Calculated properties

Mg2Cd3SSe4 in Imm2; DSH; calculated energy gap 2.99 eV
InAlWO6 in P-31c; hybrid DFT (HSE06); calculated energy gap 4.05 eV
B2 RhAl in Pm-3m, -1% biaxial strain in the (110) plane; HSE03; calculated energy gap 0.00 eV
TlAgS in P-6m2, no. 187; MS0; calculated energy gap 0.00 eV
BaY2O4 in Fd-3m, no. 227, +0.75% equibiaxial strain in (110); revM11; calculated energy gap 9.82 eV
ordered AuIn0.5Al0.5SSe in C2, no. 5; PBEsol+D3(BJ); calculated energy gap 1.41 eV
TiAg2In4 in P4/mmm, no. 123; DFT (r2SCAN); calculated energy gap 0.00 eV
NiSn4 in I4/mmm, no. 139, +1.2% equibiaxial strain in (001); hybrid DFT (HSE06); calculated energy gap 0.00 eV